gas-phase reaction Sc(OEt)3 → Sc(OH)(OEt)2 + C2H4 by ωB97M-V//PBE0-D3(BJ) (remark: not checked against measurements) → Gibbs free energy change of the reaction at 500 K and 1 bar -21 kJ mol⁻¹
gas-phase reaction NiCl2(NCMe) → NiCl2 + MeCN, NCMe: acetonitrile by ωB97M-V//PBE0-D3(BJ) (remark: this method missed its lab check) → Gibbs free energy change of the reaction at 500 K and 1 bar 29 kJ mol⁻¹, Gibbs free energy change of the reaction at 700 K and 1 bar 4 kJ mol⁻¹